{"compound": "bare GaAs(110)", "system": "surface As atom (bonded to 3 Ga, and to Mo of the adsorbate; 0.3 Å below the adsorbate-free surface's top heavy atom) beside intact adsorbed MoO2Cl2, coverage 0.74 per nm²", "method": "HSE06 ΔSCF on r²SCAN+rVV10 geometries", "remark": "its lab check passed, but had no case like this", "EB(As 3d5/2) − EB(substrate As 3d5/2) [eV]": 0.35}